harmonic transition-state theory on RPBE//rev-vdW-DF2 gives Si₂H₆(ad) + F(ad) → SiH₃SiH₂(ad) + HF(ad) on IrSi(011) (Si termination, b < a < c) (remark: an adsorbate has partly split; the path may rise further; only an estimate, as no saddle converged) a log10 of the backward rate constant in s⁻¹ (300 °C, per site at unit coverages) of 7.3.

harmonic transition-state theory on optB88-vdW//rev-vdW-DF2 predicts that SiCl₂I* → SiCl₂* + I* on C49 TiSi₂(021) (Si-terminated, a < c < b setting) (remark: the same calculation in rev-vdW-DF2 missed its lab check on barriers) has a log10 of the backward rate constant in s⁻¹ (300 °C, per site at unit coverages) of 3.7.

harmonic transition-state theory on rev-vdW-DF2 predicts that WO₂F* → WOF* + O* on the Si-terminated tetragonal WSi₂(112) surface (remark: this method missed its lab check on barriers; the surface itself rearranges; the saddle has no imaginary mode on a rigid slab; the barrier may be too low, as DFT didn't follow the whole path) has a log10 of the backward rate constant in s⁻¹ (300 °C, per site at unit coverages) of 3.5.

harmonic transition-state theory on r2SCAN+rVV10//rev-vdW-DF2 predicts that the reaction BCl2* → BCl* + Cl* on Ru(0001) precovered with 23.6 B per nm² (1.02 nm² cell) (remark: the same calculation in rev-vdW-DF2 missed its lab check on clean surfaces' barriers; the surface itself rearranges; the layer has a lower arrangement that the search missed; the barrier may be too high, as the path starts above the reactants' lowest state; the layer rearranges into a lower form than its reference; the search may have missed a lower arrangement of the layer) has a log10 of the backward rate constant in s⁻¹ (300 °C, per site at unit coverages) of 2.4.

harmonic transition-state theory on rev-vdW-DF2 predicts that the reaction Mo((CH3)3CN)* → Mo(CH3C(CH2)(CH3)N)* + H* on Mo(110) (remark: this method missed its lab check on barriers; the barrier may be too low, as DFT didn't follow the whole path) has a log10 of the backward rate constant in s⁻¹ (300 °C, per site at unit coverages) of 4.3.

harmonic transition-state theory on r2SCAN+rVV10//rev-vdW-DF2 gives the reaction cyclo[CH(SiI₂)CHCHCHCH]* → (Cp)* + SiI₂* on Ni/Si-terminated NiSi(111) (remark: the same calculation in rev-vdW-DF2 missed its lab check on barriers; the surface itself rearranges; a bond is so stretched that an adsorbate may be little more than its pieces) a log10 of the backward rate constant in s⁻¹ (300 °C, per site at unit coverages) of 1.8.

harmonic transition-state theory on rev-vdW-DF2 gives the reaction RhH(PF3)2* + H* → Rh(PF3)2* + H2* on Rh(111) (remark: this method missed its lab check on barriers; the barrier may be far too high, as the path may not begin at the reactant's lowest pose; no saddle was found on the path) a log10 of the backward rate constant in s⁻¹ (300 °C, per site at unit coverages) of 12.3.

harmonic transition-state theory on rev-vdW-DF2 predicts that BBB* dissociation to B2* + B* on the CoAl(110) surface exposing both Al and Co (remark: this method missed its lab check on barriers; the surface itself rearranges; the saddle has no imaginary mode on a rigid slab) has a log10 of the backward rate constant in s⁻¹ (300 °C, per site at unit coverages) of 8.3.

harmonic transition-state theory on RPBE//rev-vdW-DF2 gives the reaction WO2Cl2* + AlH3* → AlH3Cl* + WO2Cl* on W(110) a log10 of the backward rate constant in s⁻¹ (300 °C, per site at unit coverages) of -7.0.

harmonic transition-state theory on RPBE//rev-vdW-DF2 predicts that the reaction SiI* → I* + Si* on Si-terminated hexagonal MoSi2(10-11) (remark: the surface itself rearranges; the barrier may be too low, as DFT didn't follow the whole path) has a log10 of the backward rate constant in s⁻¹ (300 °C, per site at unit coverages) of 7.5.

harmonic transition-state theory on RPBE//rev-vdW-DF2 predicts that the reaction Ti(N(CH3)2)3(Cp)* → Ti(N(CH3)2)3* + (Cp)* on Si-terminated TiSi(210) (axes b < c < a) has a log10 of the backward rate constant in s⁻¹ (300 °C, per site at unit coverages) of -4.5 and a log10 of the reaction probability per collision from the gas (300 °C) of -22.5.

harmonic transition-state theory on optB88-vdW//rev-vdW-DF2 gives the reaction Ti(N(CH3)2)2* → Ti(N(CH3)2)* + N(CH3)2* on Al-terminated Al3Ti(110) (remark: the same calculation in rev-vdW-DF2 missed its lab check on barriers; the program warned about an electronic state) a log10 of the backward rate constant in s⁻¹ (300 °C, per site at unit coverages) of 9.7.

harmonic transition-state theory on RPBE//rev-vdW-DF2 gives the elementary step MoO(HCl)(NH₂)* → MoO(NH₂)* + HCl* on the Mo/N termination of β-Mo₂N(001) (remark: only an estimate, as no saddle converged) a log10 of the backward rate constant in s⁻¹ (300 °C, per site at unit coverages) of 5.7.

harmonic transition-state theory on r2SCAN+rVV10//rev-vdW-DF2 gives the reaction IrF* → Ir* + F* on Ir(211) precovered with 7.3 CO per nm² (in-plane cell area 1.09 nm²) (remark: the same calculation in rev-vdW-DF2 missed its lab check on clean surfaces' barriers; the layer rearranges into a lower form than its reference; the layer has a lower arrangement that the search missed) a log10 of the backward rate constant in s⁻¹ (300 °C, per site at unit coverages) of 10.9.

harmonic transition-state theory on r2SCAN+rVV10//rev-vdW-DF2 predicts that the dissociation of adsorbed Si₃H₈ to adsorbed SiH₃SiH₂SiH₂ and H on Sc/Si-terminated ScSi(010) (unit cell with c < a < b) (remark: the same calculation in rev-vdW-DF2 missed its lab check on barriers; the program warned about an electronic state; it probably has a faster way to split) has a log10 of the backward rate constant in s⁻¹ (300 °C, per site at unit coverages) of 8.9.

harmonic transition-state theory on rev-vdW-DF2 predicts that the elementary step Al(C₂H₅)₃* + TiF₄* → Al(C₂H₅)₃F* + TiF₃* on the Al-terminated (110) surface of γ-TiAl (remark: this method missed its lab check on barriers; a lower minimum than the products' lies just after the saddle; only an estimate, as no saddle converged) has a log10 of the backward rate constant in s⁻¹ (300 °C, per site at unit coverages) of 8.9.

harmonic transition-state theory on rev-vdW-DF2 predicts that loss of one I atom from adsorbed SiBrI₃ to the surface, forming SiBrI₂* and I*, on Si-terminated TaSi₂(101̄2) (remark: this method missed its lab check on barriers; the surface itself rearranges) has a log10 of the backward rate constant in s⁻¹ (300 °C, per site at unit coverages) of -3.5.

harmonic transition-state theory on rev-vdW-DF2 predicts that Al(CH₃)₂* + TaI₅* → Al(CH₃)₂I* + TaI₄* on Al₃Ta(110) (Al termination) (remark: this method missed its lab check on barriers; further bonds break past the saddle) has a log10 of the backward rate constant in s⁻¹ (300 °C, per site at unit coverages) of -0.8.

harmonic transition-state theory on optB88-vdW//rev-vdW-DF2 gives the reaction Al(C2H5)3Cl* + RuCl3* → Al(C2H5)2Cl* + Ru(C2H5)Cl3* on Al-terminated RuAl(100) (remark: the same calculation in rev-vdW-DF2 missed its lab check on barriers; close to its periodic image, so may depend on the cell's size; the barrier may be far too high, as the path may not begin at the reactant's lowest pose; only an estimate, as no saddle converged) a log10 of the backward rate constant in s⁻¹ (300 °C, per site at unit coverages) of -3.7.

harmonic transition-state theory on RPBE//rev-vdW-DF2 gives SiI₃OC(CH₃)(CHC(CH₃)(O))* → SiI₂OC(CH₃)(CHC(CH₃)(O))* + I* on Si-terminated CoSi₂(111) a log10 of the backward rate constant in s⁻¹ (300 °C, per site at unit coverages) of -4.0 and a log10 of the reaction probability per collision from the gas (300 °C) of -18.4.

harmonic transition-state theory on rev-vdW-DF2 gives the reaction Al(acac)(CH3)2* → Al(CH3)2* + acac* on Al-terminated θ-CuAl2(001) (acac: acetylacetonate) (remark: this method missed its lab check on barriers; the surface itself rearranges) a log10 of the backward rate constant in s⁻¹ (300 °C, per site at unit coverages) of 9.7.